Relaxed structures from a DFT study of an O vacancy in amorphous In-Ga oxide (In:Ga = 1:1)

They can include metastable forms and reference structures, such as a clean host or a free molecule. Learned potentials proposed many of the starting structures, and made any amorphous part.

A periodic cell (Ga36In36O107, charge +2), relaxed in r2SCAN:
179
Lattice="13.3057 0 0 0 13.3057 0 0 0 13.3057" pbc="T T T"
O 13.033 8.658 0.042
O 2.461 2.684 0.076
In 11.066 13.081 0.087
In 8.848 6.075 0.19
O 11.682 11.009 0.194
O 2.242 5.806 0.431
O 5.331 2.611 0.544
In 0.583 1.692 0.64
O 7.961 4.169 0.806
O 6.002 10.474 0.817
Ga 11.844 4.117 0.94
O 6.936 6.64 0.96
Ga 9.184 2.757 1.085
In 2.812 7.59 1.126
In 5.933 8.442 1.077
O 9.407 12.281 1.225
Ga 2.252 10.954 1.332
Ga 7.88 13.252 1.306
O 12.61 5.72 1.381
Ga 3.69 2.838 1.472
O 12.091 0.694 1.631
O 1.821 9.229 1.753
O 9.458 9.52 1.802
In 12.89 9.666 1.857
O 8.111 1.626 1.991
O 0.02 3.244 2.022
O 10.54 3.501 2.037
In 1.222 4.995 2.004
O 0.62 11.409 2.104
O 1.284 0.724 2.413
O 9.34 6.215 2.429
O 4.429 7.83 2.436
O 3.514 11.82 2.367
O 6.496 12.992 2.436
O 4.086 1.405 2.575
Ga 9.755 11.141 2.634
O 2.933 3.982 2.685
In 7.192 5.313 2.651
Ga 9.908 7.946 2.662
O 11.787 8.124 2.706
Ga 12.911 12.758 2.704
In 6.147 1.812 2.799
In 5.556 11.206 2.833
O 5.629 3.905 3.027
Ga 2.887 0.134 3.134
O 11.48 11.334 3.247
O 1.13 6.569 3.438
O 6.376 9.27 3.44
In 13.057 2.081 3.743
O 8.247 3.861 3.779
In 10.16 4.585 3.884
Ga 12.677 7.006 3.878
O 8.43 11.283 3.906
Ga 4.141 4.286 4.058
Ga 5.103 7.621 4.097
O 11.994 5.375 4.267
O 6.66 6.613 4.277
O 12.684 0.132 4.396
O 9.353 8.438 4.386
Ga 7.866 9.591 4.484
O 3.889 6.063 4.582
O 6.796 1.466 4.779
O 2.706 0.139 4.947
O 11.397 2.877 4.871
O 5.808 11.953 4.87
O 1.012 3.134 4.997
Ga 2.173 6.536 4.984
Ga 11.475 11.985 5.07
In 7.716 12.931 5.066
Ga 7.587 3.03 5.284
O 10.029 13.222 5.308
O 3.99 3.242 5.548
O 12.29 7.94 5.456
O 1.873 8.273 5.526
O 9.109 5.609 5.691
O 4.807 8.502 5.711
Ga 10.613 8.63 5.795
Ga 10.512 1.595 5.87
In 12.884 4.355 5.919
Ga 7.306 5.928 5.864
O 10.477 10.467 5.909
O 12.966 11.363 6.002
In 2.401 1.987 6.137
O 6.54 4.271 6.137
O 1.096 5.825 6.321
O 7.599 9.716 6.323
O 3.034 10.955 6.294
O 8.964 2.521 6.35
Ga 3.185 9.186 6.389
In 4.523 12.393 6.361
In 1.434 12.395 6.496
Ga 6.273 8.625 6.916
O 0.666 1.013 6.983
In 0.404 7.738 7.088
O 7.897 12.728 7.175
In 4.829 4.036 7.332
O 11.554 5.329 7.283
Ga 9.859 6 7.302
O 9.927 7.843 7.343
O 3.162 0.239 7.428
O 6.796 6.898 7.369
In 9.141 11.104 7.361
O 11.154 1.9 7.607
Ga 12.507 10.797 7.707
O 3.628 5.688 7.807
O 0.154 3.724 7.983
Ga 12.92 1.922 8.125
O 3.076 2.936 8.108
O 2.378 8.616 8.092
O 12.367 9.002 8.149
O 5.05 9.081 8.212
O 11.059 11.807 8.223
O 5.507 11.911 8.212
O 0.914 11.28 8.315
In 9.414 2.836 8.371
In 1.957 4.675 8.539
O 9.025 4.974 8.676
Ga 6.86 13.191 8.698
O 5.476 1.257 8.756
Ga 12.321 5.308 8.948
In 4.051 7.358 8.896
O 6.106 4.237 9.041
O 0.594 6.371 8.962
O 7.949 1.586 9.096
Ga 1.815 10.011 9.227
In 3.432 1.16 9.263
O 9.124 10.251 9.264
Ga 5.041 10.567 9.314
In 10.522 8.385 9.351
In 7.243 6.071 9.534
Ga 6.419 2.564 9.633
O 12.909 1.356 9.855
O 11.11 6.456 9.871
O 8.469 7.758 10.004
O 3.342 10.687 10.081
In 10.728 11.51 10.226
O 12.135 4.082 10.339
O 5.525 6.936 10.325
Ga 7.887 9.422 10.436
O 7.365 12.672 10.404
O 9.814 2.793 10.48
O 2.888 6.847 10.589
Ga 1.113 7.249 10.584
O 0.951 9.059 10.561
O 6.158 10.033 10.635
O 12.857 11.694 10.647
O 2.213 13.282 10.623
O 1.831 4.049 10.719
In 9.996 4.912 10.814
Ga 0.386 13.284 10.766
O 4.108 2.156 11.024
O 11.114 9.584 11.074
In 8.525 0.973 11.249
O 10.356 13.186 11.338
In 11.564 2.072 11.355
O 6.839 2.392 11.453
Ga 0.23 4.441 11.519
O 7.971 5.311 11.531
Ga 3.046 11.866 11.527
O 0.12 6.251 11.735
Ga 4.35 6.62 11.739
Ga 3.197 3.534 11.851
In 13.167 10.195 12.001
O 8.314 10.192 12.08
O 4.677 12.469 12.062
O 4.558 4.808 12.152
In 6.571 11.415 12.225
O 12.963 0.618 12.386
In 5.346 1.09 12.39
In 6.482 4.123 12.629
O 12.798 3.288 12.775
O 10.665 5.045 12.847
O 1.911 11.197 12.803
O 7.206 0.061 12.912
O 9.918 1.752 13.004
O 4.37 7.907 13.006
In 10.05 9.72 13.027
In 12.011 6.896 13.114
O 10.106 7.679 13.235

A periodic cell (Ga36In36O107, charge +2), relaxed in HSE06:
179
Lattice="13.3057 0 0 0 13.3057 0 0 0 13.3057" pbc="T T T"
O 12.981 8.672 0.024
O 2.447 2.682 0.08
In 11.05 13.079 0.072
In 8.845 6.081 0.194
O 11.659 11.023 0.153
O 5.306 2.599 0.518
O 2.237 5.829 0.46
In 0.569 1.691 0.64
O 7.946 4.185 0.794
O 6.004 10.468 0.826
Ga 11.837 4.115 0.933
O 6.967 6.673 1
Ga 9.166 2.765 1.069
In 2.846 7.593 1.13
In 5.939 8.447 1.087
O 9.402 12.311 1.243
Ga 2.241 10.966 1.33
Ga 7.869 13.267 1.3
O 12.609 5.71 1.362
Ga 3.682 2.825 1.468
O 12.094 0.675 1.595
O 1.823 9.226 1.705
O 9.484 9.529 1.8
In 12.923 9.629 1.848
O 8.07 1.649 1.962
O 0.018 3.241 2.026
O 10.523 3.508 2.017
In 1.216 4.997 2.003
O 0.598 11.385 2.11
O 1.277 0.706 2.387
O 9.355 6.229 2.431
O 4.438 7.862 2.446
O 3.503 11.816 2.379
O 6.485 12.995 2.424
O 4.079 1.406 2.585
Ga 9.749 11.154 2.632
O 2.934 3.985 2.672
In 7.188 5.313 2.653
Ga 9.914 7.959 2.672
O 11.797 8.13 2.715
Ga 12.892 12.751 2.691
In 6.134 1.801 2.817
In 5.555 11.219 2.837
O 5.631 3.898 3.031
Ga 2.872 0.135 3.135
O 11.461 11.362 3.258
O 1.11 6.563 3.437
O 6.37 9.3 3.463
In 13.062 2.087 3.747
O 8.252 3.886 3.786
In 10.162 4.592 3.866
Ga 12.668 7.008 3.896
O 8.434 11.296 3.919
Ga 4.136 4.288 4.049
Ga 5.102 7.625 4.106
O 11.977 5.384 4.282
O 6.647 6.605 4.276
O 12.664 0.154 4.367
O 9.355 8.459 4.388
Ga 7.865 9.609 4.497
O 3.87 6.069 4.563
O 6.841 1.47 4.766
O 2.658 0.154 4.94
O 11.395 2.884 4.854
O 5.806 11.991 4.874
O 0.993 3.121 5.02
Ga 2.158 6.545 4.973
Ga 11.467 12.007 5.07
In 7.723 12.931 5.088
Ga 7.599 3.043 5.285
O 10.028 13.24 5.326
O 12.283 7.947 5.46
O 1.867 8.278 5.526
O 3.971 3.262 5.551
O 9.102 5.612 5.7
O 4.801 8.494 5.725
Ga 10.61 8.637 5.804
Ga 10.512 1.617 5.865
In 12.883 4.364 5.922
Ga 7.303 5.922 5.86
O 10.481 10.472 5.929
O 12.959 11.41 6.009
In 2.406 1.982 6.134
O 6.527 4.27 6.124
O 1.067 5.85 6.297
O 7.594 9.708 6.333
O 3.042 10.955 6.282
O 8.968 2.538 6.36
Ga 3.178 9.186 6.385
In 4.546 12.357 6.393
In 1.449 12.399 6.499
Ga 6.273 8.613 6.926
O 0.703 1.009 7.017
In 0.402 7.74 7.081
O 7.895 12.701 7.185
In 4.821 4.047 7.327
O 11.548 5.301 7.296
Ga 9.861 5.989 7.306
O 9.945 7.83 7.348
O 3.199 0.236 7.411
O 6.799 6.89 7.363
In 9.151 11.099 7.377
O 11.166 1.919 7.593
Ga 12.512 10.798 7.697
O 3.607 5.666 7.84
O 0.171 3.723 7.979
Ga 12.928 1.925 8.121
O 3.092 2.923 8.113
O 2.389 8.616 8.088
O 12.377 9.001 8.134
O 5.062 9.055 8.236
O 11.063 11.79 8.236
O 5.515 11.883 8.232
O 0.925 11.258 8.295
In 9.43 2.834 8.375
In 1.96 4.638 8.58
O 9.026 4.965 8.681
Ga 6.871 13.167 8.716
O 5.497 1.223 8.789
In 4.039 7.345 8.897
O 6.116 4.218 9.018
Ga 12.324 5.316 8.953
O 0.604 6.359 8.967
O 7.973 1.585 9.1
In 3.45 1.147 9.25
Ga 1.819 10.004 9.229
In 10.516 8.379 9.35
O 9.13 10.247 9.268
Ga 5.043 10.542 9.332
In 7.246 6.065 9.534
Ga 6.441 2.554 9.617
O 12.901 1.356 9.847
O 11.099 6.452 9.865
O 8.46 7.76 9.994
O 3.342 10.68 10.086
In 10.742 11.511 10.229
O 12.15 4.093 10.339
O 5.516 6.9 10.307
Ga 7.901 9.425 10.447
O 7.39 12.667 10.412
O 9.838 2.801 10.474
O 2.892 6.874 10.602
Ga 1.114 7.248 10.583
O 0.948 9.059 10.561
O 6.173 10.036 10.648
O 12.867 11.702 10.648
O 2.216 13.272 10.597
O 1.839 4.061 10.74
In 9.994 4.912 10.814
Ga 0.391 13.296 10.762
O 4.091 2.129 11.029
O 11.11 9.588 11.055
In 8.531 0.966 11.247
In 11.573 2.076 11.347
O 10.355 13.183 11.334
O 6.839 2.383 11.441
Ga 0.229 4.448 11.526
O 7.969 5.307 11.53
Ga 3.049 11.871 11.523
O 0.118 6.257 11.737
Ga 4.358 6.605 11.733
Ga 3.205 3.512 11.859
In 13.151 10.197 11.986
O 4.564 4.794 12.149
O 8.319 10.184 12.093
O 4.684 12.463 12.056
In 6.576 11.406 12.238
O 12.964 0.643 12.369
In 5.351 1.081 12.375
In 6.483 4.101 12.614
O 12.788 3.295 12.775
O 10.652 5.052 12.838
O 1.916 11.216 12.805
O 7.198 0.05 12.907
O 9.893 1.751 12.991
O 4.402 7.873 13.018
In 10.059 9.709 13.022
In 12.004 6.888 13.111
O 10.106 7.674 13.217
